Calculated properties

With a collision-limit estimate on CCSD(T)//PBE0-D3(BJ), we obtain for the gas-phase reaction Si(OMe)3(OEt) → Si(OMe)2(OEt) + OMe (remark: not checked against measurements) a common logarithm of an upper bound on the high-pressure-limit rate constant in s⁻¹ at 200 °C of -38.4, a common logarithm of an upper bound on the high-pressure-limit rate constant in s⁻¹ at 300 °C of -28.3 and a common logarithm of an upper bound on the high-pressure-limit rate constant in s⁻¹ at 400 °C of -21.2.

Calculations on the gas-phase reaction ZnMe2(NMe3) → ZnMe2 + NMe3 with a collision-limit estimate on r2SCAN-D4//PBE0-D3(BJ) (remark: not checked against measurements; at the collision or kT/h limit) yield a common logarithm of an upper bound on the high-pressure-limit rate constant in s⁻¹ at 300 °C of 13.1.

With a collision-limit estimate on ωB97M-V//PBE0-D3(BJ), we obtain for the gas-phase reaction BiCl2(OEt) → BiCl2 + OEt (remark: not checked against measurements) a common logarithm of an upper bound on the high-pressure-limit rate constant in s⁻¹ at 200 °C of -7.5, a common logarithm of an upper bound on the high-pressure-limit rate constant in s⁻¹ at 300 °C of -2.8 and a common logarithm of an upper bound on the high-pressure-limit rate constant in s⁻¹ at 400 °C of 0.6.

Calculations on the gas-phase reaction SrI2 → SrI + I with a collision-limit estimate on CCSD(T)//PBE0-D3(BJ) (remark: not checked against measurements) yield a common logarithm of an upper bound on the high-pressure-limit rate constant in s⁻¹ at 200 °C of -22.5, a common logarithm of an upper bound on the high-pressure-limit rate constant in s⁻¹ at 300 °C of -15.8 and a common logarithm of an upper bound on the high-pressure-limit rate constant in s⁻¹ at 400 °C of -11.1.

Calculations on the gas-phase reaction Zn(SiH3)2 → Zn(SiH3) + SiH3 with a collision-limit estimate on ωB97M(2)//PBE0-D3(BJ) (remark: not checked against measurements) yield a common logarithm of an upper bound on the high-pressure-limit rate constant in s⁻¹ at 200 °C of -12.5, a common logarithm of an upper bound on the high-pressure-limit rate constant in s⁻¹ at 300 °C of -7.1 and a common logarithm of an upper bound on the high-pressure-limit rate constant in s⁻¹ at 400 °C of -3.3.

Calculations on the gas-phase reaction Sn(tBu)4 → Sn(tBu)3 + tBu with a collision-limit estimate on ωB97M-V//PBE0-D3(BJ) (remark: not checked against measurements) yield a common logarithm of an upper bound on the high-pressure-limit rate constant in s⁻¹ at 200 °C of -5.1, a common logarithm of an upper bound on the high-pressure-limit rate constant in s⁻¹ at 300 °C of -0.5 and a common logarithm of an upper bound on the high-pressure-limit rate constant in s⁻¹ at 400 °C of 2.8.

With a collision-limit estimate on ωB97M(2)//PBE0-D3(BJ), we obtain for the gas-phase reaction In(OH) → In + OH (remark: not checked against measurements; spin-orbit coupling is treated only roughly) a common logarithm of an upper bound on the high-pressure-limit rate constant in s⁻¹ at 200 °C of -28.4, a common logarithm of an upper bound on the high-pressure-limit rate constant in s⁻¹ at 300 °C of -20.8 and a common logarithm of an upper bound on the high-pressure-limit rate constant in s⁻¹ at 400 °C of -15.5.

Calculations on the gas-phase reaction Hf(NMe2)3(hfac) → Hf(NMe2)3 + hfac (hfac: hexafluoroacetylacetonato) with a collision-limit estimate on r2SCAN-D4//PBE0-D3(BJ) (remark: not checked against measurements) yield a common logarithm of an upper bound on the high-pressure-limit rate constant in s⁻¹ at 200 °C of -37.9, a common logarithm of an upper bound on the high-pressure-limit rate constant in s⁻¹ at 300 °C of -27.5 and a common logarithm of an upper bound on the high-pressure-limit rate constant in s⁻¹ at 400 °C of -20.2.

With a collision-limit estimate on ωB97M-V//PBE0-D3(BJ), we obtain for the gas-phase reaction Fe(chd)(CO)3 → Fe(CO)3 + chd (chd: 1,3-cyclohexadiene) (remark: not checked against measurements; unsure, as CCSD(T) disagrees) a common logarithm of an upper bound on the high-pressure-limit rate constant in s⁻¹ at 200 °C of -3.7, a common logarithm of an upper bound on the high-pressure-limit rate constant in s⁻¹ at 300 °C of 0.7 and a common logarithm of an upper bound on the high-pressure-limit rate constant in s⁻¹ at 400 °C of 3.8.

With a collision-limit estimate on ωB97M(2)//PBE0-D3(BJ), we obtain for the gas-phase reaction CuF → Cu + F (remark: not checked against measurements) a common logarithm of an upper bound on the high-pressure-limit rate constant in s⁻¹ at 200 °C of -30.0, a common logarithm of an upper bound on the high-pressure-limit rate constant in s⁻¹ at 300 °C of -22.1 and a common logarithm of an upper bound on the high-pressure-limit rate constant in s⁻¹ at 400 °C of -16.6.

Calculations on the gas-phase reaction GeH2Me2 → GeH2Me + Me with a collision-limit estimate on CCSD(T)//PBE0-D3(BJ) (remark: not checked against measurements) yield a common logarithm of an upper bound on the high-pressure-limit rate constant in s⁻¹ at 200 °C of -17.9, a common logarithm of an upper bound on the high-pressure-limit rate constant in s⁻¹ at 300 °C of -11.6 and a common logarithm of an upper bound on the high-pressure-limit rate constant in s⁻¹ at 400 °C of -7.1.

Calculations on the gas-phase reaction AlMe2(NHEt) → AlMe2 + NHEt with a collision-limit estimate on PBE0-D3(BJ) (remark: not checked against measurements) yield a common logarithm of an upper bound on the high-pressure-limit rate constant in s⁻¹ at 200 °C of -25.7, a common logarithm of an upper bound on the high-pressure-limit rate constant in s⁻¹ at 300 °C of -17.9 and a common logarithm of an upper bound on the high-pressure-limit rate constant in s⁻¹ at 400 °C of -12.4.

With a collision-limit estimate on CCSD(T)//PBE0-D3(BJ), we obtain for the gas-phase reaction Hf(NMe2)3(OSiH3) → Hf(NMe2)2(OSiH3) + NMe2 (remark: not checked against measurements) a common logarithm of an upper bound on the high-pressure-limit rate constant in s⁻¹ at 200 °C of -23.5, a common logarithm of an upper bound on the high-pressure-limit rate constant in s⁻¹ at 300 °C of -15.9 and a common logarithm of an upper bound on the high-pressure-limit rate constant in s⁻¹ at 400 °C of -10.5.

Calculations on the gas-phase reaction P(vinyl)3 → P(vinyl)2 + vinyl with a collision-limit estimate on r2SCAN-D4//PBE0-D3(BJ) (remark: not checked against measurements) yield a common logarithm of an upper bound on the high-pressure-limit rate constant in s⁻¹ at 200 °C of -10.8, a common logarithm of an upper bound on the high-pressure-limit rate constant in s⁻¹ at 300 °C of -5.6 and a common logarithm of an upper bound on the high-pressure-limit rate constant in s⁻¹ at 400 °C of -1.9.

With a collision-limit estimate on r2SCAN-D4//PBE0-D3(BJ), we obtain for the gas-phase reaction Hf(NMe2)3(NEtMe) → Hf(NMe2)3 + NEtMe (remark: not checked against measurements) a common logarithm of an upper bound on the high-pressure-limit rate constant in s⁻¹ at 200 °C of -20.1, a common logarithm of an upper bound on the high-pressure-limit rate constant in s⁻¹ at 300 °C of -13.2 and a common logarithm of an upper bound on the high-pressure-limit rate constant in s⁻¹ at 400 °C of -8.3.

With a collision-limit estimate on r2SCAN-D4//PBE0-D3(BJ), we obtain for the gas-phase reaction Co(MeCp)(CO)2 → Co(CO)2 + MeCp (remark: not checked against measurements) a common logarithm of an upper bound on the high-pressure-limit rate constant in s⁻¹ at 200 °C of -20.0, a common logarithm of an upper bound on the high-pressure-limit rate constant in s⁻¹ at 300 °C of -13.0 and a common logarithm of an upper bound on the high-pressure-limit rate constant in s⁻¹ at 400 °C of -8.2.

With a collision-limit estimate on CCSD(T)//PBE0-D3(BJ), we obtain for the gas-phase reaction MoOBr4 → MoOBr3 + Br (remark: not checked against measurements) a common logarithm of an upper bound on the high-pressure-limit rate constant in s⁻¹ at 200 °C of 3.6, a common logarithm of an upper bound on the high-pressure-limit rate constant in s⁻¹ at 300 °C of 6.0 and a common logarithm of an upper bound on the high-pressure-limit rate constant in s⁻¹ at 400 °C of 7.7.

Calculations on the gas-phase reaction BCl3(SMe2) → BCl3 + Me2S with a collision-limit estimate on ωB97M-V//PBE0-D3(BJ) (remark: not checked against measurements) yield a common logarithm of an upper bound on the high-pressure-limit rate constant in s⁻¹ at 200 °C of 11.2 and a common logarithm of an upper bound on the high-pressure-limit rate constant in s⁻¹ at 300 °C of 12.4.

With a collision-limit estimate on ωB97M(2)//PBE0-D3(BJ), we obtain for the gas-phase reaction NbF4(OEt) → NbF4 + OEt (remark: not checked against measurements) a common logarithm of an upper bound on the high-pressure-limit rate constant in s⁻¹ at 200 °C of -23.7, a common logarithm of an upper bound on the high-pressure-limit rate constant in s⁻¹ at 300 °C of -16.1 and a common logarithm of an upper bound on the high-pressure-limit rate constant in s⁻¹ at 400 °C of -10.8.

Calculations on the gas-phase reaction La(NiPr2)3 → La(NiPr2)2 + NiPr2 with a collision-limit estimate on ωB97M-V//PBE0-D3(BJ) (remark: not checked against measurements) yield a common logarithm of an upper bound on the high-pressure-limit rate constant in s⁻¹ at 200 °C of -20.0, a common logarithm of an upper bound on the high-pressure-limit rate constant in s⁻¹ at 300 °C of -12.9 and a common logarithm of an upper bound on the high-pressure-limit rate constant in s⁻¹ at 400 °C of -7.9.

Calculations on the gas-phase reaction Ge(SiH3)4 → Ge(SiH3)3 + SiH3 with a collision-limit estimate on PBE0-D3(BJ) (remark: not checked against measurements) yield a common logarithm of an upper bound on the high-pressure-limit rate constant in s⁻¹ at 200 °C of -12.2, a common logarithm of an upper bound on the high-pressure-limit rate constant in s⁻¹ at 300 °C of -6.8 and a common logarithm of an upper bound on the high-pressure-limit rate constant in s⁻¹ at 400 °C of -2.9.

Calculations on the gas-phase reaction YBr3 → YBr2 + Br with a collision-limit estimate on r2SCAN-D4//PBE0-D3(BJ) (remark: not checked against measurements) yield a common logarithm of an upper bound on the high-pressure-limit rate constant in s⁻¹ at 200 °C of -33.0, a common logarithm of an upper bound on the high-pressure-limit rate constant in s⁻¹ at 300 °C of -24.3 and a common logarithm of an upper bound on the high-pressure-limit rate constant in s⁻¹ at 400 °C of -18.1.

With a collision-limit estimate on CCSD(T)//PBE0-D3(BJ), we obtain for the gas-phase reaction SiCpCl3 → SiCpCl2 + Cl (remark: not checked against measurements) a common logarithm of an upper bound on the high-pressure-limit rate constant in s⁻¹ at 200 °C of -33.4, a common logarithm of an upper bound on the high-pressure-limit rate constant in s⁻¹ at 300 °C of -24.6 and a common logarithm of an upper bound on the high-pressure-limit rate constant in s⁻¹ at 400 °C of -18.4.

Calculations on the gas-phase reaction TaCl4(NMe2) → TaCl4 + NMe2 with a collision-limit estimate on ωB97M-V//PBE0-D3(BJ) (remark: not checked against measurements) yield a common logarithm of an upper bound on the high-pressure-limit rate constant in s⁻¹ at 200 °C of -13.4, a common logarithm of an upper bound on the high-pressure-limit rate constant in s⁻¹ at 300 °C of -7.7 and a common logarithm of an upper bound on the high-pressure-limit rate constant in s⁻¹ at 400 °C of -3.8.